First-principles data

According to PBEsol ΔSCF on HSE06 geometries, an added F atom (bonded to 2 Hf at 2.08 to 2.10 Å with an angle of 153°; 0.9 Å into the monoclinic HfO2 from the interface) at an O vacancy with added 2 F (charge 0; 0.1 Å into the amorphous SiO2 from the interface) in a stack of m-HfO<sub>2</sub>(001) on a-SiO<sub>2</sub> (remark: atoms' shifts narrowly missed their lab check; one small model of the interface; atoms move off their sites) has a core-level F 1s binding energy (from the valence band maximum of monoclinic HfO2, calibrated to one measured line) of 683.36 eV. At the TASK on r²SCAN geometries level, cubic BN (F-43m) with Be on 3.12% of the B sites (2.7×10²¹ cm⁻³) (periodic array of neutral dopants, at the undoped r2SCAN lattice, no spin-orbit coupling) (remark: the same calculation in HSE06 missed its lab check) shows a calculated change in the band gap (undoped host with as many holes in jellium) of 0.058 eV, an optical effective mass (undoped host with as many holes in jellium) of 0.697 m_e and a unscreened plasma energy (undoped host with as many holes in jellium) of 2.29 eV. At the PBEsol on HSE06 geometries level, vanadium substituting for Si in β-Si<sub>3</sub>N<sub>4</sub> in #176 (charge -1, spin 1, about Cs symmetry, nucleus: Si with 4 N at 1.68 to 1.74 Å, 3.07 Å from the atom with the most spin) shows a net spin on the atom (in its Voronoi cell) of 0.008 electrons. According to collision theory for hard spheres 5 Å across, the gas-phase ligand exchange RhHCl2 + BH3 → RhH2Cl + BH2Cl (remark: not checked against measurements; no saddle was found, and the real rate may be far lower; needs a change of spin, so may be far slower) has a log10 of an upper bound on the rate constant in cm³ molecule⁻¹ s⁻¹ (100 °C, singlet path, high-pressure limit) of -9.2, a log10 of an upper bound on the rate constant in cm³ molecule⁻¹ s⁻¹ (200 °C, singlet path, high-pressure limit) of -9.2, a log10 of an upper bound on the rate constant in cm³ molecule⁻¹ s⁻¹ (300 °C, singlet path, high-pressure limit) of -9.1 and a log10 of an upper bound on the rate constant in cm³ molecule⁻¹ s⁻¹ (400 °C, singlet path, high-pressure limit) of -9.1.